DFT results

Formula	Theory	Remark	Binding energy of the free neutral atom to the sheet (positive if bound) [eV]
adsorbed Al atom on suspended monolayer GeS with the puckered, black-phosphorus-like structure	HSE06	the same atoms are lower as another defect; not checked against measurements	1.65
Pt adsorbed on free-standing monolayer 1T-PtS2	r2SCAN+rVV10	not checked against measurements	3.55
Pd adsorbed on free-standing monolayer 1T-ZrS2	rev-vdW-DF2	not checked against measurements	3.67
isolated Pd adatom on an unsupported GaS monolayer	rev-vdW-DF2	not checked against measurements	2.12
rhenium adatom on a free-standing trigonal-prismatic (2H) WS2 monolayer	rev-vdW-DF2	the same atoms are lower as another defect; not checked against measurements	1.34
isolated N adatom on an unsupported MoSi2N4 monolayer	rev-vdW-DF2	not checked against measurements	0.46
isolated Ag adatom on an unsupported InSe monolayer	HSE06	not checked against measurements	0.51